[r2SCAN+rVV10] H-covered 4H-SiC(0001), neutral As atom on Si's site, 0.98 nm² cell (remark: charges from the smooth valence density): Bader charge of the As atom (in the top atomic layer, without that site's H) = 0.84 e
[HSE06 on r2SCAN+rVV10 geometries] monolayer CuInP₂S₆ in the CuInP₂S₆-type structure, paraelectric structure with the lattice parameters of the polar phase, at a biaxial strain of -4% (remark: not checked against measurements): energy relative to the polar form = 70.26 meV per 10-atom cell
[optB88-vdW//rev-vdW-DF2] reaction HCl* + O* → OH* + Cl* on Ru/Si-terminated CsCl-type RuSi(110) (remark: the same calculation in rev-vdW-DF2 missed its lab check): activation barrier from the separately adsorbed reactants = 0.08 eV
[r2SCAN+rVV10//rev-vdW-DF2] CHCHCHCHC* dissociation to CCHCHCHC* + H* on the (110) face of the γ phase of TiAl, Al-terminated (remark: the same calculation in rev-vdW-DF2 missed its lab check; the slab's lower magnetic state isn't used): activation barrier from the adsorbed reactant = 0.34 eV